Simulation summary

Ta<sub>2</sub>B (I4/m, No. 87) was studied in isotropic Eliashberg theory in PBEsol, where its superconducting temperature by isotropic Eliashberg theory equals 0.3 K. As measured, Ta2B (C16 (Al2Cu type), I4/mcm) has a superconducting temperature of 3.12 K.